Simulation summary

## copper tungsten oxide (Cu2WO4) [P-1, triclinic]
r²SCAN shifted to the HSE06 gap results
calculated onset energy in excess of the band gap E_g: 0.05 eV
direct absorption onset at α = 10 μm⁻¹: 2.87 eV
absorption coefficient at 589 nm from direct transitions: 0.00 per μm
theoretical maximum power conversion efficiency of a 0.5 μm thick solar cell from direct absorption: 14.4 %

## NaAg2CuCl6 [P1]
DFT-r2SCAN results
energy separation to the next valence band of the same spin: 0.12 eV

## C13H22O5 [P-1]
DFT-HSE06 results
calculated direct band gap: 6.47 eV
calculated band gap with SOC: 6.42 eV

## Zr-Ir compound Zr5Ir2 [C2/c, monoclinic]
DFT-r2SCAN results
closest Zr–Ir contact distance: 2.65 angstrom

## rubidium barium osmium oxide (RbBa2Os3O12) [R-3m, rhombohedral]
DFT-r2SCAN results
magnetization M: 0.06 Bohr magnetons per atom

## Au8Sn2Si [C2/m]
DFT-r2SCAN results
average atomic basin volume of gold from Bader analysis: 20.6 Å^3
average atomic basin volume of tin from Bader analysis: 19.2 Å^3
average atomic basin volume of silicon from Bader analysis: 10.3 Å^3

## Ti3TeS8 [R-3m, rhombohedral]
r²SCAN+rVV10 shifted to the HSE06 gap results
refractive index n (λ → ∞): 3.64
clamped-ion dielectric permittivity ε(∞): 13.2
589 nm refractive index: 2.85
long-wavelength birefringence: 1.195
589 nm birefringence: 0.133
direct absorption onset at α = 1 μm⁻¹: 1.39 eV

## Hf-Cu-Zn compound Hf3Cu2Zn9 [Immm, orthorhombic]
DFT-r2SCAN results
DOS at the Fermi level: 0.41 per eV per atom

## Hf-V-Sn compound HfVSn [P4/nmm, tetragonal]
DFT-r2SCAN results
average Bader charge of Hf: 1.22 e
average Bader charge of V: 0.50 e
average Bader charge of Sn: -1.72 e

## Ca-Rh-Zn compound Ca8RhZn2 [C2/m, monoclinic]
DFT-r2SCAN results
interband imaginary permittivity ε″ at 3 eV: 4.6
interband imaginary permittivity ε″ at 5 eV: 3.0

## La-Rh-Ga compound La3Rh4Ga4 [I-43m, cubic]
DFT-r2SCAN results
unscreened plasma frequency: 3.12 eV
Fermi-surface rms average of v_F: 3.44 ×10⁵ m/s
resistivity–mean free path product (ρλ): 18.8 ×10⁻¹⁶ Ω m²

## potassium cadmium platinum oxide (K3Cd2PtO6) [C2/m, monoclinic]
DFT-HSE06 results
calculated E_gap: 0.00 eV